triclinic Sb2SnTe4Se (P1) | rev-vdW-DF2 | volume 35 Å³ per atom
Lu6In2S7O5 (P1) | PBEsol | volume 19 Å³ per atom
monoclinic Cs6AgAu3I2 (C2) | SevenNet-l3i5 (machine-learned potential) | volume 54 Å³ per atom
monoclinic AgCuAuI4 (C2) | r2SCAN | volume 34 Å³ per atom